First-principles data

At the LAK on r²SCAN geometries level, a Ga atom (bonded to 4 O; 3.48 Å from the defect) at an O vacancy (charge 0; the missing O was bonded to 1 In, 1 Ga and 1 Zn; nearest metals Zn at 1.3 Å, Ga at 2.0 Å, In at 2.4 Å, Ga at 3.2 Å and Ga at 3.5 Å) in a-InGaZnO4 model prepared by cooling at 270 K/ps (remark: such values missed their lab check; a learned potential made the glass) shows a quadrupole coupling C_Q of ⁷¹Ga of -22.3 MHz.